{"compound": "bare Ge(100)-p(2×2), buckled-dimer reconstruction", "system": "reaction SiCl4 → SiCl3* + Cl* (dissociative adsorption), 1.28 nm² slab cell", "method": "r²SCAN+rVV10", "formed Si-Ge bond length in the final state (FS) [Å]": 2.36, "formed Cl-Ge bond length in the final state (FS) [Å]": 2.21}